Computed values

Crystal	System	Functional	Remark	Result
reaction CH3C(CH2)CHC(CH2)(CH3)O* → dmpd* + O* on Ru(10-15)	dmpd: 2,4-dimethylpentadienyl	harmonic transition-state theory on rev-vdW-DF2	this method missed its lab check on barriers	log10 of the forward rate constant in s⁻¹ (200 °C) 7.1; log10 of the forward rate constant in s⁻¹ (300 °C) 8.2; log10 of the forward rate constant in s⁻¹ (400 °C) 9.0; log10 of the backward rate constant in s⁻¹ (300 °C, per site at unit coverages) -8.5
gaseous SnMe3(SiCl3)	name: trimethyl(trichlorosilyl)tin	B2GP-PLYP-D3(BJ)//ωB97X-D3(BJ)	not checked against measurements	vertical ionization energy 9.33 eV; adiabatic ionization energy 8.53 eV; adiabatic electron affinity 0.48 eV; anion vertical detachment energy 1.89 eV
amorphous indium gallium oxide with an atomic In:Ga ratio of 1:2	Ga atom (bonded to 4 O; 3.31 Å from the defect) at an O vacancy holding two H (charge +2; as one H on metal and a hydroxyl; the missing O was bonded to 4 Ga; nearest metals Ga at 1.8 Å, Ga at 2.0 Å, Ga at 2.2 Å, Ga at 2.2 Å and Ga at 3.3 Å)	LAK on r2SCAN geometries	such values missed their lab check; a learned potential made the glass	quadrupole coupling C_Q of ⁷¹Ga -20.8 MHz
gaseous SO(OH)2⁻	doublet, in loosely held pieces, anion of: sulfurous acid	ωB97X-D3(BJ)	-	shortest S-O distance 1.508 Å; shortest O-H distance 0.971 Å
amorphous In-Ga-Zn oxide (In:Ga:Zn = 10:1:1)	In atom (neighbours O at 2.06, 2.09, 2.12, 2.15 and 2.17 Å; nearest metal In at 3.23 Å; 3.88 Å from the defect) at interstitial H (charge +1; as a hydroxyl; nearest metals Ga at 2.4 Å, In at 2.6 Å, In at 2.9 Å, In at 3.1 Å and In at 3.3 Å)	DFT (r2SCAN)	such values missed their lab check, which had only other elements; a learned potential made the glass; includes a lasting rearrangement of the glass	quadrupole coupling C_Q of ¹¹⁵In 194 MHz; field-gradient asymmetry η 0.43
formation of solid MoSi$_2$ from MoO$_2$Br$_2$(g) and 5 SiH$_2$Cl$_2$(g) with release of SiBr$_2$(g), 2 SiO(g) and 10 HCl(g)	-	RPBE//rev-vdW-DF2	this method missed its lab check, putting depositions too far uphill	electronic reaction energy 9.18 eV; reaction free energy with each gas at 1 bar (200 °C) 4.61 eV; reaction free energy with each gas at 1 bar (300 °C) 3.71 eV; reaction free energy with each gas at 1 bar (400 °C) 2.82 eV
BaZrO$_3$ (perovskite)	(001) film at +1% biaxial strain, space group Fmmm	r2SCAN+rVV10	not checked against measurements; its symmetry isn't settled	mean bond length of Ba 2.974 Å; shortest bond of Ba 2.909 Å; effective coordination number of Ba 11.9; largest displacement of Ba from its ideal site 0.00 Å; mean bond length of Zr 2.108 Å; shortest bond of Zr 2.088 Å
the aqueous reaction HCl + Ga(OH)2(AsH2)(H2O) → AsH3 + GaCl(OH)2(H2O)	undissociated molecules at 1 mol/L in pure water, no explicit solvent	ωB97M-V/C-PCM//B3LYP-D4	checked against only a few measurements	Gibbs energy of reaction at 25 °C -65.9 kJ/mol
W_5 on clean AlN(10$\bar{1}$0)	lowest heaped or upright form	r2SCAN+rVV10	-	shortest W-W distance within the cluster 2.31 Å; shortest distance to a surface N atom 1.97 Å; net Bader charge on the cluster 0.31 e; net Hirshfeld spin moment on the cluster 1.3 μB; adhesion energy against the free cluster frozen in this shape (positive if bound) 8.24 eV
the gas-phase ion-pair formation e⁻ + EtOH → OEt⁺ (rearranged) + H⁻ + e⁻	parent molecule: ethanol	PBE0-D3(BJ)//ωB97X-D3(BJ)	not checked against measurements	thermochemical threshold energy at 0 K 9.99 eV
freestanding (001)-oriented tetragonal ZrO$_2$ (P42/nmc) thin film with a thickness of 6 cation layers	indexed on a 3.6 × 3.6 × 5.2 Å cell, with 4 H2O taken up on each face per 26 Å² cell	r2SCAN+rVV10	not checked against measurements; it may have no barrier to the lower form; only metastable	energy relative to the bulk monoclinic (P21/c) phase and free H2O at 0 K -185.0 meV per cation; energy above the lowest structure found for this film 52 meV per cation
bcc potassium	r2SCAN structure	r2SCAN + Boltzmann transport with a constant relaxation time	this method missed its lab check on Hall coefficients for a constant mean free path	ordinary weak-field Hall coefficient at 295 K (negative if electron-like) -4.78 ×10⁻¹⁰ m³/C